Simulation summary

According to DFT (PBEsol), triclinic CrFe₂S₄ (No. 2) (remark: doubtful) has a ΔHf of -0.61 eV per atom.
According to DFT-LDA, Pd3Si (Pm-3m) has a DOS near EF (about ±0.2 eV) of 0.291 states/eV per atom and an average band velocity magnitude at EF of 2.315 10⁵ m/s.
According to HSE06 hybrid DFT, ReCoGe (P-62m) has a DOS near EF (about ±0.2 eV) of 0.270 states/eV per atom, a spin polarization near EF of 32.86 % and a largest local spin magnetic moment μ_spin of 1.495 Bohr magnetons.
According to DFT (PBEsol), tetragonal V₂Cr₃ (No. 139) (-3% biaxial strain in the (001) plane, other dimensions held) has a DOS near EF (about ±0.2 eV) of 0.594 states/eV per atom, an elastic strain energy of 44.06 meV/atom and an average in-plane stress (tensile positive) of -21.02 GPa.
At the r2SCAN meta-GGA level, tetragonal Sc₄In₂GaN₇ (No. 107) (+0.8% uniaxial strain along [001]) shows a cell length a of 3.201 Å, a c-axis length of 31.81 Å, a ρ of 5.882 g/cm^3, an average nearest-neighbor distance of 2.201 Å, a minimum first-shell distance around Ga of 2.116 Å and a first-shell Ga bond distance (max.) of 2.263 Å.
At the r2SCAN meta-GGA level, Ca2RhZnO6 (C2/m) shows a ΔHf of -1.92 eV per atom.
According to PBEsol+D3(BJ), a 2D form of Sn₂GeSe₆ (-0.5% biaxial strain in its plane) has an IP of 5.64 eV.
At the PBEsol+DMFT level, rhombohedral Pt₃Ni₄ (No. 146) shows a largest long-lived d-shell local moment in the paramagnetic state of 0.373 Bohr magnetons, a largest instantaneous d-shell moment m_inst of 1.060 Bohr magnetons and a quasiparticle mass renormalisation of 1.848.
At the r2SCAN+D3(BJ) level, monoclinic NbPt₂S₄Se₂ (No. 12) shows a minimum first-shell distance around Pt of 2.369 Å and a first-shell Pt bond distance (max.) of 2.560 Å.
At the r2SCAN meta-GGA level, orthorhombic Ti₃Nb₃Ge₄ (No. 38) (-1% biaxial strain in the (001) plane) shows a first-shell Nb bond distance (max.) of 2.736 Å and an out-of-plane strain normal to (001) of 0.714 %.
At the DFT (PBEsol) level, triclinic ordered Ba₀.₅Sr₀.₅Sc₂O₄ (No. 1) shows an average electron effective mass of 0.53 mₑ.
At the r2SCAN+SOC level, NaFeH3 (P63/mmc) (spins up-up-down-down) (remark: doubtful) shows a relative energy ΔE (FM start = 0) of 257.3 meV per Fe atom.
At the EAM (force field) level, cubic Mo₃Al (No. 225) shows a lowest zone-center optical phonon frequency (negative if imaginary) of 182.0 1/cm.
At the r2SCAN meta-GGA level, K3SbBr6 (Fm-3m) shows a ΔHf of -1.50 eV per atom.
According to MS1, Ni2BrCl3 (P-1) (P-1 order with 43% unlike pairs) (remark: doubtful: it includes the strain energy of another functional's geometry) has a ΔHf of -0.49 eV per atom.
At the DFT (PBEsol) level, rhombohedral In₅GaAlP₇ (No. 160) (+2.4% biaxial strain in the (0001) plane, other dimensions held) shows an average electron effective mass of 0.07 mₑ.